First-principles data

Within ωB97M-V//ωB97X-D3(BJ), the gas-phase dissociative ionization e⁻ + SiCl2(SH) → SiCl(SH)⁺ + Cl + 2 e⁻ (remark: not checked against measurements) is found to have a thermochemical onset at 0 K of 11.80 eV. An O atom (bonded to 2 Si at 1.63 to 1.67 Å with an angle of 135°; 3.5 Å from the defect's centre; 0.9 Å into the amorphous SiO2 from the Si/SiO2 interface at the channel's lower face) at a Si dangling bond (backed by three Si) (charge 0; spin moment 1 μB; 0.7 Å into the Si from the Si/SiO2 interface at the channel's lower face) in a stack of lanthanum-doped HfO2/SiO2 on (001) silicon was studied in PBEsol ΔSCF on HSE06 geometries (remark: atoms' shifts narrowly missed their lab check; one small model of the interface), where its initial-state contribution to the O 1s core-level shift relative to the same atom without the defect equals 0.00 eV and its O 1s ΔBE, final-state part (with defect minus without, same atom) equals -0.03 eV. Within r2SCAN+rVV10, monoclinic ZrO2, space group P21/c, with Y on 3.12% and Nb on 3.12% of cation sites (stress-free, one quasi-random Zr30YNbO64 cell) is found to have a CN_eff(Y) of 6.8, a mean bond distance of Y to its bonded neighbours of 2.254 Å, a CN_eff(Zr) of 6.7, a mean bond distance of Zr to its bonded neighbours of 2.142 Å, a CN_eff(Nb) of 6.4 and a mean bond distance of Nb to its bonded neighbours of 2.044 Å. Within r2SCAN ΔSCF on r2SCAN+rVV10 geometries, a Cl atom (bonded to B, and to Hf of the surface; one of 2 alike) of intact adsorbed BCl3 on hydroxylated monoclinic HfO2(-111), with 2.3 terminal OH and 2.3 bridging OH per nm² (coverage 0.76 per nm²) (remark: its lab check passed, but had no case like this; a bond of the surface opens) is found to have a binding energy Eb of the chlorine 2p3/2 level with respect to the vacuum level of the surface without adsorbates (calibrated to one measured line) of 204.14 eV.